First-principles data

rhombohedral Ba$_{2}$PtNi(11-20) surface (R3m), 6.5 Å thick; HSE; magnetization M: 0.30 μ_B/atom